Calculated properties

Ru4CoNiAl6 [Cmmm] by DFT-LDA (remark: doubtful) => mean density of states in a window of roughly ±0.4 eV centred on E_F 0.528 states/eV per atom, spin polarization ratio near the Fermi energy -5.67 %
trigonal Al1 B1 Sb2 [P3m1] by r2SCAN meta-GGA => electronic DOS g(E_F) 0.033 states/eV per atom
cubic Cd1 I8 Na6 [Fm-3m] by DFT-LDA (remark: doubtful) => hole eff. mass (directional harmonic avg.) 1.307 m_e
monoclinic Hg1 S4 Se2 Zn5 [Cm], biaxial ε_∥ = +1.5%, (001) plane by PBE+D3 => electron band mass 0.13 m_e
cubic Te [Pm-3m], pressure: 4.5 GPa by DFT-LDA => calculated band-gap energy 0.00 eV [lab value: Te (P3121) at ambient pressure: band gap 0.32 eV (298 K)]
orthorhombic Al2 As1 B1 P2 [Imm2] by PET-MAD-S 1.6 (machine-learned potential) => E_form -0.36 eV per atom
rhombohedral ordered In0.8Al0.2N [R-3m] by MACE-MPA-0 (machine-learned potential) => E_form 0.03 eV per atom
Ag9InSn2 [P-6m2] by optB88-vdW => E_form 0.09 eV per atom
hexagonal C1 K2 O3 [P63/mmc], uniaxial [0001] strain of +3% by DFT (PBE) (remark: without LO-TO splitting) => highest Γ-point phonon frequency 1369 cm^-1
orthorhombic ordered Ta0.5Nb0.5P [Pmm2], uniaxial [010] strain of +1% by DFT (PBEsol) => atomic volume 15.6 Å3/atom
tetragonal Hg4 S1 Se1 Te2 [P4/mmm] by DFT-LDA => atomic volume 24.3 Å3/atom
PbBe2Ge2 [P4/nmm], +3% uniaxial strain along [100] by DFT-LDA => c lattice constant 9.914 Å, crystal density 7.537 g/cm³, mean nearest-neighbour (NN) spacing 2.496 Å, shortest center-to-vertex distance in the Pb coordination polyhedron 3.066 Å, longest Pb bond length in the first coordination shell 3.324 Å, mean transverse strain ε_trans -1.160 %
orthorhombic K1 La1 O6 Ti2 [Amm2], +2.4% shear, axes [001] and [100] by SevenNet-l3i5+D3(BJ) (machine-learned potential) (remark: doubtful) => E_strained − E_unstrained 1.959 meV atom⁻¹, σ_shear 2.204 GPa
tetragonal Ir4 Pt1 Ru1 Si6 [I-42m] by DFT (PBE) => mean density of states in a window of roughly ±0.4 eV centred on E_F 0.528 states/eV per atom
ordered W0.5Mo0.5Te2, freestanding sheet, biaxial in-plane strain ε = +0.8% by DFT-LDA => lowest q = 0 optical phonon frequency ν_opt (minus sign if imaginary) 73.53 cm^-1
cubic Br6 K2 Sb1 Tl1 [Fm-3m] by HSE06@PBE => calculated band-gap energy 1.15 eV
monoclinic S8 Ti5 [C2/m], biaxial ε_∥ = +1.2%, (001) plane by GFN1-xTB (tight binding) (remark: doubtful: it relaxed to a cell whose proportions differ from the given one's by over 8%) => calculated band-gap energy 0.00 eV
monoclinic Ge1 N2 Zn1 [P21/c], biaxial ε_∥ = -1.5%, (001) plane by DFT (PBEsol) => calculated lowest direct band-gap energy E_dir 1.623 eV [lab value: unstrained Ge1 N2 Zn1 (orthorhombic, Pna21): band gap 3.3 eV]
Sn3Si3N8 [P-6] by GLLB-SC (remark: doubtful) => hole eff. mass (directional harmonic avg.) 1.626 m_e
tetragonal Ca1 In2 Si2 [P4mm] by MACE-MPA-0 (machine-learned potential) => atomic volume 28.4 Å3/atom
simple cubic Sb by DFT (PBEsol) => Fermi-surface average of v_F 16.23 10⁵ m/s, shear modulus (VRH average) 24.20 GPa, Hill-averaged Young's modulus 64.60 GPa, C11 159.4 GPa, C12 18.22 GPa, C44 9.47 GPa [lab value: Sb (R-3m): shear modulus 19 GPa, Young's modulus 75.8 GPa]
monoclinic Ag3 Cu3 Sn2 [Pm] by PET-OMat-S (machine-learned potential) => atomic volume 17.0 Å3/atom
Li8HfO6 [R-3] by PBE0 => calculated lowest direct band-gap energy E_dir 7.958 eV
orthorhombic Mn1 O7 Sb1 Tb2 [Imma] by PBE+U => E_form -2.95 eV per atom